Calculated properties

crystal; system; method; remark; result
transition state for the gas-phase ligand-exchange reaction Ta(CH3)3Cl2 + SiCl(CH3)3 → Ta(CH3)2Cl3 + Si(CH3)4; reaction path with 2S+1 = 1; ωB97X-D3(BJ); -; "magnitude of the imaginary wavenumber 212 cm-1; sum of Hirshfeld charges on the atoms of the first reactant -0.05 e"
transition state of the gas-phase protolysis Ni(CH2CHCH2)Cp + (CH3)3CNH2 → Ni((CH3)3CNH)Cp + CH3CHCH2; reaction path with 2S+1 = 1; ωB97X-D3(BJ); -; "magnitude of the imaginary wavenumber 1318 cm-1; sum of Hirshfeld charges on the atoms of the first reactant -0.02 e"
the transition state of the gas-phase ligand exchange RuOF4 + AlH(CH3)2 → RuH(O)F3 + Al(CH3)2F; singlet path; ωB97X-D3(BJ); -; "magnitude of the imaginary wavenumber 38 cm-1; sum of Hirshfeld charges on the atoms of the first reactant 0.24 e"
the transition state of the gas-phase oxidative addition Pt(CH2CHCH2)2 + CH3OH → PtH(CH2CHCH2)2(CH3O); singlet path; ωB97X-D3(BJ); -; "magnitude of the imaginary wavenumber 1097 cm-1; sum of Hirshfeld charges on the atoms of the first reactant 0.17 e"
transition state for the gas-phase silylation reaction Ta(CH3O)5 + Si2H6 → Ta(CH3O)4(SiH3) + SiH3OCH3; reaction path with 2S+1 = 1; ωB97X-D3(BJ); -; "magnitude of the imaginary wavenumber 179 cm-1; r_Ta–H (extra reactant–reactant bond) 2.27 Å; Ta-H MBO (additional reactant–reactant bond) 0.18; sum of Hirshfeld charges on the atoms of the first reactant 0.21 e"
the transition state of the gas-phase insertion MoCp2Cl2 + SiH2 → Mo(SiH2Cl)Cp2Cl; singlet path; ωB97X-D3(BJ); spin-contaminated; "magnitude of the imaginary wavenumber 1703 cm-1; sum of Hirshfeld charges on the atoms of the first reactant 0.25 e; absolute value of the total spin population summed over the first reactant's atoms 0.27"
the transition state of the gas-phase protolysis MoCl3I + HI → MoCl2I2 + HCl; triplet path; ωB97X-D3(BJ); -; "magnitude of the imaginary wavenumber 73 cm-1; sum of Hirshfeld charges on the atoms of the first reactant 0.08 e; total spin population on the atoms of the first reactant 1.90"
transition state of the gas-phase protolysis SiH(CH3)2(N(CH3)2) + H2 → SiH2(CH3)(N(CH3)2) + CH4; reaction path with 2S+1 = 1; ωB97X-D3(BJ); -; "magnitude of the imaginary wavenumber 1480 cm-1; r_Si–H (extra reactant–reactant bond) 1.65 Å; Si-H MBO (additional reactant–reactant bond) 0.29; sum of Hirshfeld charges on the atoms of the first reactant 0.02 e"
the transition state of the gas-phase addition VOCl3 + HI → V(OH)Cl3I; singlet path; ωB97X-D3(BJ); -; "magnitude of the imaginary wavenumber 961 cm-1; sum of Hirshfeld charges on the atoms of the first reactant 0.02 e"
transition state of the gas-phase ligand exchange Ni(acac)2 + SiH2I2 → Ni(acac)I + SiH2IOC(CH3)(CHC(CH3)(O)); "triplet path; acac: acetylacetonate"; ωB97X-D3(BJ); -; "magnitude of the imaginary wavenumber 84 cm-1; r_O–Si (extra reactant–reactant bond) 2.35 Å; O-Si MBO (additional reactant–reactant bond) 0.21; sum of Hirshfeld charges on the atoms of the first reactant 0.24 e; total spin population on the atoms of the first reactant 1.89"
transition state of the gas-phase protolysis Rh(EtCp)(CO)2 + PH3 → Rh(PH2)(CO)2 + EtCpH; "singlet path; EtCpH: 1-ethylcyclopentadiene"; ωB97X-D3(BJ); -; "magnitude of the imaginary wavenumber 1183 cm-1; r_C–P (extra reactant–reactant bond) 2.85 Å; C-P MBO (additional reactant–reactant bond) 0.12; sum of Hirshfeld charges on the atoms of the first reactant -0.04 e"
transition state of the gas-phase ligand exchange BBr3 + Al(N(CH3)2)3 → BBr2N(CH3)2 + Al(N(CH3)2)2Br; step 2 of 2 on the singlet surface; ωB97X-D3(BJ); -; "magnitude of the imaginary wavenumber 173 cm-1; sum of Hirshfeld charges on the atoms of the first reactant -0.10 e"
transition state for the protolysis reaction Ti(CH3)Cl3 + (CH3)3CNH2 → Ti((CH3)3CNH)(CH3)Cl2 + HCl in the gas phase; reaction path with 2S+1 = 1; ωB97X-D3(BJ); -; "magnitude of the imaginary wavenumber 607 cm-1; sum of Hirshfeld charges on the atoms of the first reactant -0.16 e"
activated complex in the gas-phase protolytic reaction between Ta(NH2)2Br3 and NH3 that yields Ta(NH2)3Br2 and HBr; reaction path with 2S+1 = 1; ωB97X-D3(BJ); -; "magnitude of the imaginary wavenumber 346 cm-1; sum of Hirshfeld charges on the atoms of the first reactant -0.04 e"
transition state of the gas-phase reaction CoCp(CO) + Si(OOH)(OSiH3)3 → CoH(OOSi(OSiH3)3)Cp(CO); "triplet path; second reactant: a molecular model of a hydroperoxide; surface modeled: silica"; ωB97X-D3(BJ); -; "magnitude of the imaginary wavenumber 734 cm-1; r_Co–O (extra reactant–reactant bond) 2.36 Å; Co-O MBO (additional reactant–reactant bond) 0.16; sum of Hirshfeld charges on the atoms of the first reactant 0.25 e; total spin population on the atoms of the first reactant 1.98"
transition state of the gas-phase silylation Ru(C2H5)Cp(CO)2 + SiH2Cl2 → Ru(SiHCl2)Cp(CO)2 + C2H6; reaction path with 2S+1 = 1; ωB97X-D3(BJ); -; "magnitude of the imaginary wavenumber 39 cm-1; r_Ru–H (extra reactant–reactant bond) 1.58 Å; Ru-H MBO (additional reactant–reactant bond) 0.57; r_C–Si (extra reactant–reactant bond) 2.97 Å; C-Si MBO (additional reactant–reactant bond) 0.14; sum of Hirshfeld charges on the atoms of the first reactant 0.12 e"